DFT results

Si(100)-(2×1), with one OH and one H on each dimer, and every OH on the same side of the row, after replacing 0.8 OH per nm² by F, removal of one surface atom as SiF(g), 1.18 nm² cell; rev-vdW-DF2//r2SCAN+rVV10 (remark: not checked against measurements; an upper bound); lowest-energy removal cost among the sites examined, any ligands taken off the surface 5.76 eV